[LAK] Ti4TaSiGe6 (space group P2, monoclinic) (remark: doubtful: the cell and its end members may not have kept one structure): ΔE_mix vs. P2/c Ti2SiGe3 and P2/c Ti2TaGe3 = -13.05 meV atom⁻¹